At the r²SCAN+U level, Ca4MgO5 (Cm) (no spin) shows a volume of 13 Å³ per atom.
According to r²SCAN, Ba5Ge2Pb (I4/mcm) has a volume of 41 Å³ per atom.
At the r²SCAN+rVV10 level, GaO6Pb2Sb (R3) shows a volume of 12 Å³ per atom.
According to r²SCAN, ThCr2Si2-type BaCo2As2 (I4/mmm) has a volume of 20 Å³ per atom.